First-principles data

Q: What does RPBE give for a neutral native Co interstitial (Coᵢ) in CoNiSi₄ [No. 166] (pure-element reservoirs, 24-atom supercell) (remark: doubtful: it includes the strain energy of another functional's geometry)?
A: The formation energy is 0.49 eV.

Q: What does PET-OMat-S (machine-learned potential) give for a neutral Sn-on-Hf antisite (Sn_Hf) (8-fold site) in Hf₂O₈SiSn [No. 119] (pure-element reservoirs, 24-atom supercell)?
A: The formation energy is 6.65 eV.

Q: What does PET-MAD-S 1.6 (machine-learned potential) give for a neutral missing Ag atom (v_Ag) in AgF₃Rb [No. 221] (pure-element reservoirs, 35-atom supercell)?
A: The formation energy is 2.04 eV.

Task: estimate the optB86b-vdW result for a neutral native C interstitial (Cᵢ) in CNZr₂ [No. 123] (pure-element reservoirs, 32-atom supercell) (remark: doubtful: it includes the strain energy of another functional's geometry).
Answer: formation energy 4.36 eV

Q: What does PBE give for a neutral missing N atom (v_N) in CN₂Ti₃ [No. 164] (pure-element reservoirs, 24-atom supercell)?
A: The formation energy is 2.58 eV.

Task: estimate the SevenNet-0 (machine-learned potential) result for a neutral F vacancy (next to 9 F and 3 Lu) in LuF3 [P-3c1] (24-atom cell, F-rich).
Answer: formation energy 5.24 eV

Q: What does PET-OMat-S+D3(BJ) (machine-learned potential) give for a neutral Te-on-Bi antisite (Te_Bi) (site 3 of 4) in Bi₄Se₃Te₃ [No. 8] (pure-element reservoirs, 30-atom supercell)?
A: The formation energy is 1.11 eV.

Task: estimate the PET-OMAD-S (machine-learned potential) result for a neutral missing N atom (v_N) (next to 3 Hf and 3 Zr) in Hf₂N₃Zr₂ [No. 160] (pure-element reservoirs, 28-atom supercell).
Answer: formation energy 3.29 eV

Task: estimate the PBEsol result for a neutral missing Fe atom (v_Fe) in AlBi₂FeO₆ [No. 146] (pure-element reservoirs, 40-atom supercell) (remark: not the ground state).
Answer: formation energy 3.36 eV

Task: estimate the PBEsol result for a neutral S-on-Se antisite (S_Se) in CdHg₃S₃Se₃Zn₂ [No. 157] (pure-element reservoirs, 36-atom supercell).
Answer: formation energy -0.13 eV

Q: What does PBEsol give for a neutral Li vacancy in LiIrGa2 [I4/mmm] (under +1.5% of biaxial strain in the (001) plane, 32-atom cell, from the pure elements)?
A: The formation energy is 0.72 eV.

Q: What does PET-OMAD-S (machine-learned potential) give for a neutral missing Al atom (v_Al) (site 2 of 3) in Al₃Hf [No. 12] (Hf-rich case, periodic cell with 32 atoms)?
A: The formation energy is 1.04 eV.